First-principles data

The (100) surface plane of tetragonal CoPdSi (space group No. 129) (slab thickness = 3.5 Å) was studied in DFT-HSE06, where its electronic density of states near the Fermi level (within about 0.2 eV) equals 0.399 states/eV per atom, its spin polarisation of the electronic states near the Fermi level equals -14.97 % and its maximum site-projected spin moment equals 1.876 Bohr magnetons.
MgLa2Al (space group P4/mmm) was studied in TASK, where its electronic density of states near the Fermi level (within about 0.2 eV) equals 0.588 states/eV per atom and its mean Fermi speed equals 3.109 10⁵ m/s.
Within DFT-PBEsol, CeAu4Zn2 (space group I4/mmm) is found to have an electronic density of states near the Fermi level (within about 0.2 eV) of 1.286 states/eV per atom, a spin polarisation of the electronic states near the Fermi level of 53.17 % and a maximum site-projected spin moment of 0.462 Bohr magnetons.
Within DFT-PBEsol, Sc2Cu2In (space group P4/mbm) is found to have an electronic density of states near the Fermi level (within about 0.2 eV) of 0.740 states/eV per atom.
The (110) surface plane of tetragonal Sc₃PdNi₂ (space group No. 123) (slab thickness = 6.7 Å) was studied in DFT-r2SCAN, where its electronic density of states near the Fermi level (within about 0.2 eV) equals 0.688 states/eV per atom.
Within r2SCAN+SOC, the (010) surface of Zr2TiN (space group Immm) (4.1 Å film) is found to have an electronic density of states near the Fermi level (within about 0.2 eV) of 0.651 states/eV per atom.
The (112̄0) surface plane of hexagonal Fe₂Co (space group No. 187) (slab thickness = 4.9 Å) was studied in DFT-HSE06, where its electronic density of states near the Fermi level (within about 0.2 eV) equals 0.202 states/eV per atom, its spin polarisation of the electronic states near the Fermi level equals -15.71 % and its maximum site-projected spin moment equals 3.297 Bohr magnetons.
The (001) surface of Pt2NiCu3 (space group I41/amd) (5.5 Å film) was studied in DFT-HSE06 (remark: doubtful: the cells may be in different spin or electronic states, so their differences needn't come from the stated change), where its electronic density of states near the Fermi level (within about 0.2 eV) equals 0.313 states/eV per atom.
Within DFT-r2SCAN, the (001) surface plane of monoclinic CrRh₂Te₄ (space group No. 12) (slab thickness = 5.9 Å) is found to have an electronic density of states near the Fermi level (within about 0.2 eV) of 0.689 states/eV per atom, a spin polarisation of the electronic states near the Fermi level of 19.02 % and a maximum site-projected spin moment of 2.893 Bohr magnetons.
The (100) surface of Ba5Mg (space group C2/m) (20.5 Å film) was studied in DFT-HSE06, where its electronic density of states near the Fermi level (within about 0.2 eV) equals 1.327 states/eV per atom.
The (110) surface plane of tetragonal TaNb₄CN₄ (space group No. 107) (slab thickness = 6.6 Å) was studied in HSEsol, where its electronic density of states near the Fermi level (within about 0.2 eV) equals 0.360 states/eV per atom.
The (010) surface plane of orthorhombic ZrMnGe (space group No. 62) (slab thickness = 7.4 Å) was studied in DFT-PBEsol, where its electronic density of states near the Fermi level (within about 0.2 eV) equals 0.863 states/eV per atom, its spin polarisation of the electronic states near the Fermi level equals -0.96 % and its maximum site-projected spin moment equals 3.133 Bohr magnetons.
Within DFT-r2SCAN, the (110) surface plane of tetragonal Ta₂Ni₃ (space group No. 129) (slab thickness = 4.4 Å) is found to have an electronic density of states near the Fermi level (within about 0.2 eV) of 0.655 states/eV per atom.
Within vdW-DF-cx, the (010) surface plane of orthorhombic Ti₃Nb (space group No. 38) (slab thickness = 7.9 Å) is found to have an electronic density of states near the Fermi level (within about 0.2 eV) of 1.368 states/eV per atom.
Within PBEsol+D3(BJ), the (11-20) surface of BaGaAl (space group P-6m2) (4.4 Å film) (remark: doubtful) is found to have an electronic density of states near the Fermi level (within about 0.2 eV) of 0.552 states/eV per atom.
Within vdW-DF3-opt1, tetragonal WRu₂Zn (space group No. 123) is found to have an electronic density of states near the Fermi level (within about 0.2 eV) of 0.532 states/eV per atom and a mean Fermi speed of 3.848 10⁵ m/s.
The (100) surface of LaPd2Sb2 (space group P4/nmm) (9.3 Å film) was studied in DFT-PBEsol, where its electronic density of states near the Fermi level (within about 0.2 eV) equals 0.541 states/eV per atom.
Within DFT-PBEsol, the (100) surface of LaRuIrGa2 (space group I-4m2) (8.7 Å film) is found to have an electronic density of states near the Fermi level (within about 0.2 eV) of 0.759 states/eV per atom.
The (100) surface plane of tetragonal Ru₃RhAl₄ (space group No. 139) (slab thickness = 10.5 Å) was studied in r2SCAN+D3(BJ) (remark: doubtful), where its electronic density of states near the Fermi level (within about 0.2 eV) equals 0.651 states/eV per atom.
Within DFT-r2SCAN, tetragonal SrMgAg (space group No. 129) is found to have an electronic density of states near the Fermi level (within about 0.2 eV) of 0.651 states/eV per atom.
A slab cut parallel to the (001) plane of Sc₃Zr₂Co₂ (approximately 15 Å thick, indexed in the ordered unit cell, with Y on the outermost Sc sites) was studied in DFT-PBEsol, where its electronic density of states near the Fermi level (within about 0.2 eV) equals 1.284 states/eV per atom.
Within DFT-HSE06, rhombohedral BaRh₂Zn (space group No. 160) is found to have an electronic density of states near the Fermi level (within about 0.2 eV) of 0.383 states/eV per atom and a mean Fermi speed of 5.041 10⁵ m/s.
The (001) surface plane of monoclinic MnCoPt₂Ni₂ (space group No. 10) (slab thickness = 19.0 Å) was studied in PBEsol+SOC, where its electronic density of states near the Fermi level (within about 0.2 eV) equals 1.099 states/eV per atom, its maximum site-projected spin moment equals 3.429 Bohr magnetons and its magnitude of the largest atomic orbital magnetic moment equals 0.087 Bohr magnetons.
Within DFT-r2SCAN, the (100) surface plane of tetragonal Y₂Sb (space group No. 139) (slab thickness = 8.7 Å) is found to have an electronic density of states near the Fermi level (within about 0.2 eV) of 1.336 states/eV per atom.